| formula | case | functional | remark | result |
|---|---|---|---|---|
| the aqueous cleavage of the Si-Ge bond of SiH2-Ge on an edge of a ten-atom cage cut from silicon and capped with H, as on a (100) face, with Si elsewhere (a cluster model of SiGe) by HF2⁻ | 3 further explicit waters, etchant at 1 mol/L, associative path | r²SCAN-D4/SMD//B3LYP-D4 | this method missed its lab check; no saddle was found, so a constrained structure stands in for it | relative free energy of TS2 at 25 °C (Si-Ge cleavage, separated reactants taken as zero) 74.5 kJ mol⁻¹ |
| aqueous cleavage of the Si-Ge bond of SiH2-Ge on an edge of a ten-atom cage cut from silicon and capped with H, as on a (100) face, with Si elsewhere (a cluster model of SiGe) by F⁻ | 3 extra explicit H2O, [etchant] = 1 M, associative pathway | r²SCAN-D4/SMD//B3LYP-D4 | this method missed its lab check; no saddle was found, so a constrained structure stands in for it | relative free energy of TS2 at 25 °C (Si-Ge cleavage, separated reactants taken as zero) 65.5 kJ mol⁻¹ |
| Ti(OH)$_3$-NHTi(OH)$_3$ + HO$_2$⁻ in water, Ti-N cleavage with the O-O bond of HO$_2$⁻ preserved (cluster model of the oxidized surface of a nitride of Ti) | 3 added explicit waters, c(etchant) = 1 mol/L, via initial addition of the new group to the metal | LC-ωPBE-D3(BJ)/SMD//B3LYP-D4 | this method missed its lab check; in ωB97M-V/SMD it lies below a neighboring minimum, so is no barrier from that side; includes the metal's uptake of water; the metal may hold too few waters; forms with a further bridge, which can be much lower, were left out | relative Gibbs energy of TS2 (hydrogen transfer, 25 °C, separated reactants as zero) -60.2 kJ mol⁻¹ |
| wet-etch step in which aqueous OH⁻ breaks the Si-Ge bond of the SiGe cluster model Si(GeH$_3$)(SiH$_3$)(OH)-GeH$_3$ | 3 extra explicit H2O, [etchant] = 1 M, associative pathway | PBE0-D3(BJ)/SMD//B3LYP-D4 | this method missed its lab check; no saddle was found, so a constrained structure stands in for it | relative free energy of TS2 at 25 °C (Si-Ge cleavage, separated reactants taken as zero) 21.3 kJ mol⁻¹ |